Computed values

We ran r2SCAN on BiPt2Pd6Gd (Amm2, #38) (remark: the magnetic order is undecided) and found that its largest atomic moment is 7.00 μB, its magnetisation is 0.49 T, its size of the spin polarisation at Fermi level is 1 % and its lead of parallel spins over the best other order is 2288 meV per magnetic atom.